DFT results

The (100) surface plane of RbLiZnO<sub>2</sub> [C2/m] (14.3-Å-thick slab) was studied in r²SCAN+D3(BJ), where its EA equals 0.8 eV.